DFT results

Q: What does hybrid DFT (HSE06) give for the neutral hydrogen interstitial in monoclinic Pt₃In [C2/m] (32-atom cell, In-rich) (remark: doubtful: it includes the strain energy of another functional's geometry)?
A: The E_f is 0.12 eV.

Task: estimate the rVV10 result for a neutral aluminum self-interstitial in monoclinic InAlS₃ [C2/m] (30-atom cell, from the pure elements).
Answer: E_f -1.20 eV

Q: What does r2SCAN+rVV10 give for a neutral iron vacancy defect (next to 4 Fe and 4 Mn) in cubic MnFe₂Al [F4̄3m] (32-atom cell, from the pure elements)?
A: The E_f is 0.51 eV.

Q: What does DFT-PBEsol give for a neutral scandium antisite on the platinum site (14-fold site) in rhombohedral Mg₂Sc₂Pt₃ [R3̄m] (49-atom cell, from the pure elements) (remark: doubtful)?
A: The E_f is 1.82 eV.

Q: What does DFT (r2SCAN) give for a neutral gallium antisite on the hafnium site (site 1 of 2) in rhombohedral Hf₂GaN [R3m] (28-atom cell, from the pure elements)?
A: The E_f is 2.78 eV.

Task: estimate the hybrid DFT (HSE06) result for a neutral indium self-interstitial in orthorhombic Au₂AgIn₂ [Pmmn] (30-atom cell, from the pure elements) (remark: doubtful: it includes the strain energy of another functional's geometry).
Answer: E_f 0.63 eV

Task: estimate the DFT (r2SCAN) result for a neutral Sn interstitial in Ca2SnSe4 [Cmmm] (28-atom cell, from the pure elements).
Answer: E_f -0.22 eV

Task: estimate the AM05 result for a neutral phosphorus vacancy defect (next to 1 P) in rhombohedral ordered In₀.₅Ga₀.₅P [R3̄m] (32-atom cell, from the pure elements) (remark: doubtful: it includes the strain energy of another functional's geometry).
Answer: E_f 1.26 eV

Task: estimate the DFT (r2SCAN) result for a neutral indium antisite on the strontium site (17-fold site) in monoclinic Sr₃Ag₂In₉ [C2/m] (28-atom cell, from the pure elements).
Answer: E_f 2.33 eV

Task: estimate the DFT-PBEsol result for a neutral Fe vacancy in RuFeTe4 [P2/m] (24-atom cell, from the pure elements).
Answer: E_f 1.60 eV

Task: estimate the DFT-PBEsol result for a neutral silicon vacancy defect (site 1 of 2) in trigonal NbWSi₂C₄ [P3m1] (32-atom cell, from the pure elements).
Answer: E_f 6.19 eV

Q: What does DFT (LDA) give for a neutral rubidium self-interstitial in monoclinic RbKSe₅ [Cm] (28-atom cell, from the pure elements) (remark: doubtful: it includes the strain energy of another functional's geometry)?
A: The E_f is -0.89 eV.